Calculations on a surface N atom (bonded to 2 H and 3 Ti; donating 2 H bonds to N; 0.2 Å above the adsorbate-free surface's top heavy atom) beside adsorbed atomic H on (111) face of TiN with NH filling all positions of the missing next nitrogen layer (coverage 1.08 × 10¹⁴ cm⁻²) with r²SCAN on r²SCAN+rVV10 geometries (remark: an idealized termination; the hole is probably overscreened in this small cell) yield a Bader atomic charge q(N) in the core-hole final state, hole charge counted of -1.40 e.

Calculations on the Ti_Al-Y_Al complex in wurtzite AlN (charge +1, atom: N with 1 Ti at 1.88 Å, 2 Al at 1.89 Å and 1 Y at 2.20 Å, 1.9 Å from the defect) with DFT-r2SCAN yield a ground-state q_Bader(N) of -1.98 e and a shift in the QTAIM atomic charge of N from its value in the defect-free crystal of 0.42 e.

Calculations on an N atom (in C2CoNO3; bonded to O and Co) of the adsorbed product of the step Co(CO)3(NO) → Co(CO)2(NO)* + CO on β-Si3N4(0001) with 6.0 NH2 and 6.0 NH per nm² (coverage 0.67 per nm²) with r²SCAN on r²SCAN+rVV10 geometries (remark: the product may have lower forms) yield a ground-state partial charge on N from Bader analysis of 0.13 e.

With r²SCAN on r²SCAN+rVV10 geometries, we obtain for an N atom (in C7H14HfN3; bonded to H, N and Hf; accepting an H bond from O, donating an H bond to O) of the adsorbed product of the step O-Hf(C5H5)(NMe2)2* + N2H4 → O-Hf(C5H5)(NMe2)(NHNH2)* + HNMe2 (earlier: HfCp(NMe2)3 binds at O-H and loses NMe2 as HNMe2) on (101)-oriented α-cristobalite SiO2 with a single-silanol surface concentration of 4.9 × 10¹⁴ cm⁻² (coverage 0.61 × 10¹⁴ cm⁻²) (remark: the product may have lower forms) a ground-state partial charge on N from Bader analysis of -0.94 e, a Bader atomic charge q(N) in the core-hole final state, hole charge counted of -0.89 e and a gain in QTAIM electron population of the adsorbate due to the core hole (exaggerates the charge transfer) of 0.15.

Calculations on an N atom (bonded to 2 C and Zr) of intact adsorbed Zr(NEtMe)4 on bare Ru(0001) (coverage 0.63 per nm²) with r²SCAN on r²SCAN+rVV10 geometries (remark: the hole is probably overscreened in this small cell; a charge-transfer final state, so the main line may lie higher) yield a Bader atomic charge q(N) in the core-hole final state, hole charge counted of -1.20 e and a gain in QTAIM electron population of the adsorbate due to the core hole (exaggerates the charge transfer) of 0.68.

Calculations on the Be_B-N_B complex in hexagonal BN (using measured cell parameters, net charge -1) with DFT-r2SCAN yield a N Bader charge (one atom, 0.8 Å from the defect center) of -1.43 e, a N Bader charge (one atom, 1.3 Å from the defect center) of -0.02 e, a N Bader charge (one atom, 1.9 Å from the defect center) of -1.50 e, a N Bader charge (one atom, 2.0 Å from the defect center) of -2.25 e, a B Bader charge (one atom, 2.1 Å from the defect center) of 2.20 e and a B Bader charge (one atom, 2.2 Å from the defect center) of 2.21 e.

Calculations on the N_O-Sr_Hf complex in HfO4Zr (Pc) (polar orthorhombic phase, Hf and Zr in alternate (001) planes, charge -1, on the O site with 2 Hf at 2.12 to 2.24 Å and 2 Zr at 2.15 to 2.26 Å, atom: N with 1 O at 1.53 Å, 1 Hf at 2.12 Å, 2 Zr at 2.12 to 2.37 Å and 1 Sr at 2.53 Å, part of the defect) with DFT-r2SCAN yield a ground-state q_Bader(N) of -0.95 e.

Calculations on an N atom (in C6H18N3Sn; bonded to 2 C and Sn; one of 3 alike) of the adsorbed product of the step Si-H* + Sn(NMe2)4 → Si-Sn(NMe2)3* + HNMe2 on dimerized (100) surface of Si0.5Ge0.5 with (2×1) periodicity and one hydrogen atom adsorbed on each dimer atom (coverage 0.82 × 10¹⁴ cm⁻²) with r²SCAN on r²SCAN+rVV10 geometries (remark: one random arrangement of the alloy; the product may have lower forms) yield a ground-state partial charge on N from Bader analysis of -1.27 e, a Bader atomic charge q(N) in the core-hole final state, hole charge counted of -1.19 e and a gain in QTAIM electron population of the adsorbate due to the core hole (exaggerates the charge transfer) of 0.30.

Calculations on an N atom (bonded to 2 C and Sn, and to Hf of the surface; one of 2 alike) of intact adsorbed Sn(NMe2)4 on clean monoclinic HfO2(-111) surface (coverage 0.76 × 10¹⁴ cm⁻²) with r²SCAN on r²SCAN+rVV10 geometries yield a ground-state partial charge on N from Bader analysis of -1.28 e, a Bader atomic charge q(N) in the core-hole final state, hole charge counted of -1.21 e, a gain in QTAIM electron population of the adsorbate due to the core hole (exaggerates the charge transfer) of 0.22 and an initial-state ΔBE(N 1s) range across like atoms (max − min) of 0.34 eV.

Calculations on an N atom (in C9H17N2Zr; bonded to 2 C and Zr, and to Zr of the surface) of the adsorbed product of the step O-H* + ZrCp(NMe2)3 → O-Zr(C5H5)(NMe2)2* + HNMe2 on hydroxylated monoclinic ZrO2(001), with 7.5 bridging OH per nm² (coverage 0.93 per nm²) with r²SCAN on r²SCAN+rVV10 geometries (remark: the product may have lower forms) yield a ground-state partial charge on N from Bader analysis of -1.28 e, a Bader atomic charge q(N) in the core-hole final state, hole charge counted of -1.21 e and a gain in QTAIM electron population of the adsorbate due to the core hole (exaggerates the charge transfer) of 0.22.

With r²SCAN on r²SCAN+rVV10 geometries, we obtain for an N atom (in C6H18N3Ti; bonded to 2 C and Ti) of the adsorbed product of the step Ti(NMe2)4 → Ti(NMe2)3* + NMe2* on pristine iridium (111) substrate (coverage 0.98 × 10¹⁴ cm⁻²) (remark: the product may have lower forms; the hole is probably overscreened in this small cell) a Bader atomic charge q(N) in the core-hole final state, hole charge counted of -1.18 e and a gain in QTAIM electron population of the adsorbate due to the core hole (exaggerates the charge transfer) of 0.73.

With r²SCAN on r²SCAN+rVV10 geometries, we obtain for an N atom (bonded to 2 C and Zr) of intact adsorbed ZrCp(NMe2)3 on pristine aluminum (111) substrate (coverage 0.91 × 10¹⁴ cm⁻²) (remark: partly dissociated, with a bond stretched by over 18%) a ground-state partial charge on N from Bader analysis of -1.24 e.

With r²SCAN on r²SCAN+rVV10 geometries, we obtain for an N atom (bonded to 3 H, and to Zn of the surface; donating 2 H bonds to O) of intact adsorbed NH3 on hydroxylated (0001) surface of wurtzite ZnO with 5.6 bridging OH groups per nm² (coverage 0.92 × 10¹⁴ cm⁻²) (remark: the slab has an unscreened polarization field; a bond of the surface opens) a ground-state partial charge on N from Bader analysis of -1.34 e, a Bader atomic charge q(N) in the core-hole final state, hole charge counted of -1.32 e and a gain in QTAIM electron population of the adsorbate due to the core hole (exaggerates the charge transfer) of 0.28.